At the r2SCAN meta-GGA level, the C_O–F_O center in β-gallium oxide (space group C2/m, #12) (defect charge -1, O sites with CN = 4 (host O–Ga 1.87–2.07 Å) and CN = 3 (host O–Ga 1.84–1.94 Å)) shows an average partial charge from Bader analysis of 2 gallium atoms 1.6 Å away from the defect center of 1.77 e, an average partial charge from Bader analysis of 2 oxygen atoms 2.6 Å away from the defect center of -1.32 e, a net Bader charge of one gallium atom located 2.6 Å from the centre of the defect of 1.78 e, an average partial charge from Bader analysis of 2 oxygen atoms 2.7 Å away from the defect center of -1.30 e, a net Bader charge of one gallium atom located 3.1 Å from the centre of the defect of 1.94 e and a net Bader charge of one gallium atom located 3.2 Å from the centre of the defect of 1.66 e.
At the r2SCAN meta-GGA level, the V_As defect in zinc-blende gallium arsenide (q = -1) (remark: the vacancy's electrons may be shared out unevenly) shows a net Bader charge of one gallium atom located 2.0 Å from the centre of the defect of 0.47 e, an average partial charge from Bader analysis of 3 gallium atoms 2.1 Å away from the defect center of 0.46 e, an average partial charge from Bader analysis of 4 arsenic atoms 3.7 Å away from the defect center of -0.65 e, an average partial charge from Bader analysis of 8 arsenic atoms 4.0 Å away from the defect center of -0.67 e and an average partial charge from Bader analysis of 4 gallium atoms 4.8 Å away from the defect center of 0.65 e.
According to r2SCAN meta-GGA, the Pt_Ga defect in IGZO (space group P2/m, #10) (host with row-type Ga–Zn order, defect in charge state q = +1) has a net Bader charge of one gallium atom located 3.5 Å from the centre of the defect of 1.93 e and a net Bader charge of one oxygen atom located 3.6 Å from the centre of the defect of -1.30 e.
At the r2SCAN meta-GGA level, the B_Ga–F_N center in wurtzite gallium nitride (q = +2) shows an average partial charge from Bader analysis of 2 gallium atoms 3.9 Å away from the defect center of 1.61 e and an average partial charge from Bader analysis of 2 nitrogen atoms 4.2 Å away from the defect center of -1.60 e.